Calculated properties

When a C atom (bonded to 3 H and Si) of intact adsorbed SiMeCl3 on OH-terminated amorphous HfO₂ (6.7 OH nm⁻²) (coverage 0.84 per nm²) is calculated with HSE06 ΔSCF on r²SCAN+rVV10 geometries (remark: not checked against measurements; one small patch, and a learned potential made the glass; at best metastable, as a reacted form is lower; a bond of the surface opens), the core-level C 1s binding-energy shift (relative to C bonded to 3 H and Si in gaseous SiMeCl3) is -1.82 eV.
When a C atom (in C9H17N2O3Ti; bonded to H and 2 C; C-C 1.34 to 1.47 Å) of the adsorbed product of the step O-Ti(C5H5)(NMe2)2* + O3 → O-Ti(NMe2)2(C5H5O3)* (earlier: TiCp(NMe2)3 binds at O-H and loses NMe2 as HNMe2) on α-cristobalite SiO2(101) with 4.9 single silanols per nm² (coverage 0.61 per nm²) is calculated with PBEsol ΔSCF on r²SCAN+rVV10 geometries (remark: not checked against measurements; the product may have lower forms), the core-level C 1s binding-energy shift (relative to C bonded to H, 2 C and Ti in gaseous TiCp(NMe2)3) is 0.61 eV.
We ran PBEsol ΔSCF on r²SCAN+rVV10 geometries on a C atom (in C8H24HfN4; bonded to 3 H and N; C-N 1.48 Å; one of 2 alike) of reacted Hf(NMe2)4 (turned into C8H24ClHfN4 (with Cl from the slab, on Ge)) on 2×1-reconstructed Ge(100) slab with both atoms of every dimer singly Cl-terminated (coverage 0.78 per nm²) (remark: not checked against measurements; other products may be lower) and found that its core-level shift of C 1s, referenced to C bonded to 3 H and N in isolated Hf(NMe2)4, mean of 8 such atoms is -0.39 eV.
We ran r²SCAN ΔSCF on r²SCAN+rVV10 geometries on a C atom (in C12H30HfN3; bonded to 2 H, N and C; one of 6 alike) of the adsorbed product of the step O-H* + Hf(NEt2)4 → O-Hf(NEt2)3* + HNEt2 on hydroxylated α-Al₂O₃ (0001) facet with bridge-bonded OH at a surface concentration of 15.3/nm² (coverage 0.73 per nm²) (remark: not checked against measurements; the product may have lower forms) and found that its core-level C 1s binding-energy shift (relative to C bonded to 2 H, N and C in gaseous Hf(NEt2)4, a mean over 8 such atoms) is -1.50 eV, its initial-state part of the C 1s shift (relative to C bonded to 2 H, N and C in gaseous Hf(NEt2)4, a mean over 8 such atoms) is -0.82 eV and its final-state (screening) part of the C 1s shift (relative to C bonded to 2 H, N and C in gaseous Hf(NEt2)4, a mean over 8 such atoms) is -0.68 eV.